DFT results

1. Zr5Ge3 (P6_3/mcm, #193), T/K = 600: r2SCAN frequency at 50% cumulative lattice thermal conductivity 81 cm^-1, frequency at 90% cumulative lattice thermal conductivity 184 cm^-1